compound	symmetry	system	functional	remark	result
tetragonal NbVRu2	P4/mmm, no. 123	-	DFT-r2SCAN	-	density of states within about 0.4 eV of the Fermi energy 0.809 states/eV per atom
Rb2CoSe2	Ibam	-	DFT-PBEsol	not the ground state	density of states within about 0.4 eV of the Fermi energy 0.656 states/eV per atom; electron spin polarization in an energy window around E_F -76.70 %; largest local magnetic moment (spin contribution) 2.182 μ_B
tetragonal UFe5Si3	P4/mmm, no. 123	-	DFT-r2SCAN	doubtful	density of states within about 0.4 eV of the Fermi energy 0.629 states/eV per atom; electron spin polarization in an energy window around E_F -27.10 %; largest local magnetic moment (spin contribution) 2.652 μ_B
orthorhombic Sr3In2Sn2	Immm, no. 71	Sn-site Ge (GeSn), 1 in every 10 substituted	DFT-r2SCAN	-	density of states within about 0.4 eV of the Fermi energy 0.306 states/eV per atom
tetragonal Ba10Bi4O3	I4/mmm, no. 139	-	DFT-HSE06	-	density of states within about 0.4 eV of the Fermi energy 0.460 states/eV per atom
Cu2Sb-type MnAlGe	P4/nmm	Ru substituting for Mn, 1 in 8	DFT-r2SCAN	-	density of states within about 0.4 eV of the Fermi energy 0.389 states/eV per atom; electron spin polarization in an energy window around E_F 11.97 %; total spin magnetic moment of the cell 17.42 μ_B; largest local magnetic moment (spin contribution) 2.790 μ_B
hexagonal U2OsAl3	P63/mmc, no. 194	-	LDA (VWN)	-	density of states within about 0.4 eV of the Fermi energy 1.797 states/eV per atom; electron spin polarization in an energy window around E_F 33.03 %; largest local magnetic moment (spin contribution) 1.635 μ_B
tetragonal TaMoN	P4/nmm, no. 129	N-site As (AsN), 25% As doping	AM05	-	density of states within about 0.4 eV of the Fermi energy 0.430 states/eV per atom
orthorhombic Hf2TiNi4Ge4	Immm, no. 71	neutral vacancy on the Hf sublattice (VHf), supercell size: 33 atoms	r2SCAN+rVV10	-	density of states within about 0.4 eV of the Fermi energy 0.507 states/eV per atom
LaY2In9	P4/mmm	Sc substituting for Y, 1 in 4	DFT-r2SCAN	-	density of states within about 0.4 eV of the Fermi energy 0.426 states/eV per atom
Heusler TiCu2Al	-	Cu-site Pd (PdCu), 1 in every 16 substituted	DFT-HSE06	-	density of states within about 0.4 eV of the Fermi energy 0.282 states/eV per atom
hexagonal CaCu2Zn3	P6/mmm, no. 191	neutral vacancy on the Zn sublattice (VZn), supercell size: 36 atoms	TASK	-	density of states within about 0.4 eV of the Fermi energy 0.406 states/eV per atom
orthorhombic Co3Ga2Ge2	Immm, no. 71	Co-site Rh (RhCo) (8-fold site), 6.67% Rh doping	DFT-HSE06	-	density of states within about 0.4 eV of the Fermi energy 0.297 states/eV per atom
orthorhombic Ta7Mo	Cmmm, no. 65	-	DFT-PBEsol	-	density of states within about 0.4 eV of the Fermi energy 1.200 states/eV per atom
cubic Ni4AgIn	F-43m, no. 216	Ni-site Au (AuNi), 1 in every 16 substituted	BEEF-vdW	not the ground state; doubtful	density of states within about 0.4 eV of the Fermi energy 0.992 states/eV per atom
cubic Nb3V	Fm-3m, no. 225	neutral vacancy on the Nb sublattice (v_Nb) (next to 8 Nb), supercell size: 32 atoms	TM	-	density of states within about 0.4 eV of the Fermi energy 1.335 states/eV per atom
rhombohedral MgLaPt4Al2	R-3m, no. 166	-	DFT-r2SCAN	-	density of states within about 0.4 eV of the Fermi energy 0.344 states/eV per atom
orthorhombic Ir3B2	Fdd2, no. 43	-	r2SCAN+SOC	-	density of states within about 0.4 eV of the Fermi energy 0.531 states/eV per atom
hexagonal LaNi6Si4	P-6m2, no. 187	Si-site Bi (BiSi) (9-fold site), 1 in every 12 substituted	optB88-vdW	-	density of states within about 0.4 eV of the Fermi energy 0.583 states/eV per atom
C15 TiCo2	Fd-3m	Ir substituting for Co, 1 in 16	HISS	-	density of states within about 0.4 eV of the Fermi energy 0.796 states/eV per atom
SrRh2O6	P-31m	Ru substituting for Rh, 1 in 6	DFT-PBEsol	-	density of states within about 0.4 eV of the Fermi energy 0.706 states/eV per atom; electron spin polarization in an energy window around E_F -3.17 %; total spin magnetic moment of the cell 0.141 μ_B; largest local magnetic moment (spin contribution) 0.339 μ_B
AlB2-type TiB2	P6/mmm	-	DFT-PBEsol	-	density of states within about 0.4 eV of the Fermi energy 0.139 states/eV per atom
Hf3Zr2Ti2N7	C2/m	-	DFT-HSE06	-	density of states within about 0.4 eV of the Fermi energy 0.333 states/eV per atom
delta-tungsten mononitride	P-6m2, no. 187	W-site Ni (NiW), 1 in every 18 substituted	DFT-PBEsol	-	density of states within about 0.4 eV of the Fermi energy 0.435 states/eV per atom